First-principles data

Within r2SCAN+U, cuprous ferrite (space group P3m1) is found to have a density of 5.25 g/cm³. Experiment gives CuFeO2 (delafossite, R-3m) a density of 5.41 g/cm³.
AuF3Mn (space group P4mm) was studied in r2SCAN+U (remark: the magnetic order is undecided), where its net magnetic moment equals 0.8 μB/atom.
Within an optimally tuned hybrid (PBE-based), TlPbI3 (space group Cmcm) is found to have a tuned share of exact exchange at short range of 39.0 % and a spread of the Wannier function that it's tuned on of 3.05 Å².
Within r2SCAN, BaBiCuF7 (space group Pna21) is found to have a density of 6.31 g/cm³, an energy above competing phases of 26 meV/atom and a cohesive energy of 4.29 eV/atom.
Within HSE06, CuIn3O6 (space group Ia-3) is found to have a computed band gap of 2.2 eV.
Ge2TaSe4 (space group P3) was studied in r2SCAN+rVV10, where its formation energy equals -0.5 eV/atom.
Within r2SCAN, copper cobaltite (space group I41/amd) is found to have a formation energy of -1.2 eV/atom.
BrCoO3Sr2 (space group P21/m) was studied in r2SCAN+U+rVV10, where its density equals 5.19 g/cm³ and its energy above competing phases equals -3 meV/atom.